Formula & Symmetry & Case & Method & Remark & Result \\
\hline
wurtzite GaN co-doped with Mg (16.7% of cation sites) and Ti (16.7% of cation sites) & - & stress-free, one quasi-random Ga32Mg8Ti8N48 cell & r2SCAN+rVV10 & - & mean Ga charge state from Bader partitioning, positive for electron loss 1.65 e; mean Mg charge state from Bader partitioning, positive for electron loss 1.70 e; mean Ti charge state from Bader partitioning, positive for electron loss 2.04 e; mean N charge state from Bader partitioning, positive for electron loss -1.73 e \\
amorphous indium gallium zinc oxide with an atomic ratio of In:Ga:Zn = 10:1:1 & - & In atom (bonded to 6 O at 2.12 to 2.40 Å), defect-free, quenched sample 4 & r2SCAN meta-GGA & such values missed their lab check, which had only other elements; a learned potential made the glass & ¹¹⁵In C_Q -189 MHz; asymmetry parameter of the nuclear quadrupole interaction 0.88 \\
V_O in amorphous In-Zn-O (In:Zn = 5:1 at. ratio) & - & 174-atom sample no. 1 & r2SCAN + transition-state theory & a learned potential made the glass; not checked against measurements & activation energy of the defect diffusion coefficient, charge +2, 100–400 °C 1.24 eV; log10 of the Arrhenius prefactor of the diffusivity in cm²/s for charge +2 between 100 and 400 °C -2.3 \\
undercoordinated C atom with three Si neighbours near the interface of 4H-SiC/SiO2 on the polar faces of the 4H-SiC & - & 0.8 Å into the 4H-SiC from interface 2, the C face, (000-1), of 4H-SiC against SiO2, total charge +1, reaction: C-H → bare C + H in a nearby bond & HSE06 + transition-state theory with a kT/h prefactor & one path at one site in one model; the bonds that change differ from those named; this method missed its lab check & common logarithm of the zero-point-corrected back-reaction rate in s⁻¹ at 125 °C 1.6; common logarithm of the zero-point-corrected back-reaction rate in s⁻¹ at 400 °C 6.4 \\
surface-bound SiBr2 on silicon-terminated tetragonal MoSi2(112) & - & - & rev-vdW-DF2 & - & zero-point energy change on adsorption (ΔZPE) 0.04 eV; net charge of the adsorbed species by Bader analysis -0.14 e; adsorption-induced work function shift Δφ for a surface area of 1.24 nm² per adsorbate 0.32 eV; top harmonic vibrational frequency of the adsorbed species 434 cm^-1 \\
TiAl3-type TaPd3 & - & - & GGA-PBEsol & not checked against measurements & aa component of the squared intraband plasma frequency, (ħω_p,aa)² 21.8 eV²; ħ²ω_p² (Drude, E ∥ c) 16.3 eV² \\
wurtzite Al0.67Sc0.33N doped with 8.33% Ga on the cation sites & - & (0001) film at +3% biaxial strain, one quasi-random Al28Sc16Ga4N48 cell & HSE06 on r2SCAN+rVV10 geometries & this method missed its lab check & calculated energy band gap (counting any defect levels) 3.77 eV \\
zincblende Ge0.5Si0.5 & - & Ta on the Si site (Ta_Si) & r2SCAN with HSE06 band edges & a further charge may be stable & q_max (stable charge states) 1 e; lower limit of the stable charge states -1 e \\
Gd in place of Hf at the head-to-tail 90° domain wall on (011) in polar orthorhombic (Pca21) HfO2 & - & a twin that exchanges b and c, by the operation (a,c,b), charge -1, defect at (0.5, 0.5, 0) of the non-polar parent's cell, one defect per 74 Å² of wall, wall moving with oxygen staying in its cation tetrahedron & PBEsol on r2SCAN+rVV10 geometries & not checked against measurements; the periodic cell distorts the wall's potential step; the wall slides freely from some places; uncorrected for its images' field, which can attract the wall & easier-direction activation barrier for a domain-wall step across the defect 0.005 eV; energy barrier for the domain wall to step through the defect in the harder direction 0.157 eV; overall DW propagation barrier across the defect site (easier direction) 0.249 eV; overall energy barrier for the domain wall to pass the defect, harder direction 0.279 eV \\
gaseous BH2Me & - & name: methylborane & r2SCAN-D4//ωB97X-D3(BJ) & - & adiabatic ionization energy 10.59 eV \\
polar orthorhombic (Pca21) Hf0.5Zr0.5O2 with Ba on 3.12% of the cation sites and compensating vacancies on 1.56% of the O sites & - & (111) film at -2% biaxial strain, one quasi-random Zr16Hf15BaO63 cell, single domain, axis 1 the long one and 3 along the polarization as counted from fluorite & DFT-LDA & not checked against measurements & e33 -2.45 C m⁻²; e31 -1.06 C m⁻²; e32 -2.01 C m⁻²; e15 -0.10 C m⁻²; e24 0.70 C m⁻² \\
anion dissociation (TaCl2Br2⁻ → TaCl2Br⁻ + Br, gas phase) & - & - & ωB97M-V//ωB97X-D3(BJ) & not checked against measurements & dissociation energy at 0 K 4.25 eV \\
gas-phase dissociation RuCpEt(CO) → RuEt(CO) + Cp & - & - & PBE0-D3(BJ)//ωB97X-D3(BJ) & not checked against measurements & bond dissociation energy at 0 K 4.01 eV \\
dipolar dissociation (DD) channel e⁻ + BOCl2 → O⁻ + [BCl2]⁺ + e⁻ (gas phase) & - & - & CCSD(T)//ωB97X-D3(BJ) & not checked against measurements & 0 K thermochemical threshold energy 11.69 eV \\
H-terminated Si(111) & - & reaction SiCl2(g) + H* → SiHCl2* (insertion in a surface bond) at a surface Si atom, 1.15 nm² cell & transition-state theory on rev-vdW-DF2//r2SCAN+rVV10 & not checked against measurements & log10 of the surface reaction rate constant in s⁻¹, starting from the adsorbed state, at 800 °C 9.6; log10 of the surface reaction rate constant in s⁻¹, starting from the adsorbed state, at 1000 °C 10.0 \\
gas-phase TiCl3(OAc) fragmentation yielding TiCl3 and OAc & - & - & B2GP-PLYP-D3(BJ)//ωB97X-D3(BJ) & not checked against measurements & bond dissociation energy at 0 K 4.21 eV \\
β-Si3N4(0001) at a coverage of 6.0 F nm⁻² plus 6.0 NH nm⁻² & - & ligand transfer F* + Al(CH3)3 → CH3* + AlF(CH3)2, which hands CH3 to a top Si atom (originally bonded to 3 N and 1 F), 1.50 nm² cell & rev-vdW-DF2//r2SCAN+rVV10 & r2SCAN+rVV10 missed its lab check on barriers; a higher saddle may lie on the way & barrier height measured from the adsorbed state 1.42 eV; TS energy relative to separated reactants 0.84 eV; reverse activation energy from the adsorbed products 1.71 eV; overall barrier including desorption (largest rise from any state to a later one) 1.42 eV \\
surface reaction CHC(C)O_ads → CCO_ads + CH_ads over Ir(211) & - & - & harmonic transition-state theory on r2SCAN+rVV10//rev-vdW-DF2 & the same calculation in rev-vdW-DF2 missed its lab check on barriers & lg(k_fwd/s⁻¹) at 200 °C 3.8; lg(k_fwd/s⁻¹) at 300 °C 5.5; lg(k_fwd/s⁻¹) at 400 °C 6.7; log10 of the reverse rate constant in s⁻¹ at 300 °C, per site at unit coverages 4.0 \\
La,W-codoped polar orthorhombic HfO2 (Pca2₁) with 12.5% La and 6.25% W on the cation sites & - & stress-free, one quasi-random Hf26La4W2O64 cell, uniform polarization reversal with the polar and spacer layers swapping roles & DFT-LDA & not checked against measurements & energy difference between the reversed and initial states at fixed dopant positions 14.0 meV per formula unit; c-axis spontaneous polarization, half the polarization change on switching 49.1 μC cm⁻² \\
second intermediate in the aqueous cleavage of the Si-Ge bond of SiHF2-GeH3 (a cluster model of SiGe) by F⁻ & - & 3 further explicit waters, etchant at 1 mol/L, associative path; at this point: adduct & ωB97M-V/SMD//B3LYP-D4 & - & Wiberg bond order (WBO) of the silicon–germanium bond to the leaving group 0.79; IAO partial charge of the central Si 1.44 e; q_IAO(leaving Ge) 0.02 e; WBI of the newly formed Si–O bond 0.31 \\
TaI4 & P-1, triclinic & - & r2SCAN+rVV10//rev-vdW-DF2 & not checked against measurements & Gibbs free energy of formation at 200 °C from solid Ta and I2 gas at 1 bar (harmonic approximation) -0.524 eV atom⁻¹; Gibbs free energy of formation at 300 °C from solid Ta and I2 gas at 1 bar (harmonic approximation) -0.462 eV atom⁻¹; Gibbs free energy of formation at 400 °C from solid Ta and I2 gas at 1 bar (harmonic approximation) -0.401 eV atom⁻¹ \\
LiNbO3 & R3c & LiNbO3-type structure & r2SCAN meta-GGA & - & Bader charge of O (on the site beside 2 Nb and 2 Li) -1.25 e; Bader charge of Nb (on the site beside 6 O) 2.85 e; Bader charge of Li (on the site beside 6 O) 0.90 e \\
clean (001) surface of C54-TiSi2 & - & reaction MoCl5 → MoCl4* + Cl* at a full inhibitor layer of pyridine (bound by pyridine → C5H4N* + H*; 3.8 per nm²), less one molecule per cell,, 1.57 nm² cell & r2SCAN+rVV10 & not checked against measurements; the inhibitors move aside, over an unknown barrier; the slab has a lower form & TS energy relative to separated reactants -3.98 eV; barrier height measured from the adsorbed state 0.23 eV; transition-state energy difference between the inhibited and uninhibited surfaces (inhibited − uninhibited, each at its best site) 3.27 eV \\
amorphous HfO2 surface bearing 6.7 OH groups per nm² & - & reaction MoF6 → MoF5* + F* (with one of the surface's O pulled off it and onto the Mo in the product's settled form), 1.19 nm² cell & r2SCAN+rVV10 & not checked against measurements; one patch of a glass that a learned potential made; other bonds change too & reaction energy to the adsorbed products relative to the separated reactants (annealed surface) -3.12 eV \\